Computed values

r2SCAN+rVV10 run on clean AlN(000-1)-2×2 with Al adatoms, neutral B atom on Al's site, 1.00 nm² cell finished: Bader charge of the B atom (in an adatom's place) = 2.14 e, Bader atomic charge of B in layer 2 = 2.15 e, Bader charge of the B atom in the fourth atomic layer = 2.19 e, Bader atomic charge of B in layer 6 = 2.18 e